Calculated properties

Crystal & Space group & System & Functional & Remark & Energy of formation [eV/atom] \\
\hline
La$_5$Sn$_3$ intermetallic & P6$_3$/mcm & - & r2SCAN meta-GGA & - & -0.82 \\
In8P3As5 & Pm & Pm order with 46% unlike pairs & DFT (PBEsol) & - & -0.19 \\
Sn$_5$C$_4$Ge & Imm2 & - & PET-OMat-S (machine-learned potential) & - & 0.72 \\
Ba$_2$ZrTiO$_6$ (barium zirconium titanium oxide) & P4/mmm & - & DFT-LDA & doubtful: it includes the strain energy of another functional's geometry & -3.56 \\
AlMoN$_2$ (aluminum molybdenum nitride) & P6$_3$/mmc & - & PET-OMat-S (machine-learned potential) & - & -0.55 \\
Nb$_5$S$_4$ (niobium sulfide) & I4/m & - & vdW-DF & doubtful: it includes the strain energy of another functional's geometry & -0.98 \\
Ir$_4$SiGe$_3$ & Cm & - & r2SCAN+rVV10 & - & -0.32 \\
multilayer Ti$_3$C$_2$ MXene & - & - & MACE-MPA-0 (machine-learned potential) & - & -0.73 \\